| Crystal | Space group | Functional | Cr local moment [μ_B] |
|---|---|---|---|
| Br₆CrTl₃ | P2₁/c | r2SCAN+U+rVV10 | 2.92 |